LaBiO2Te [I4mm] by r2SCAN meta-GGA → effective longitudinal optical phonon frequency 30 meV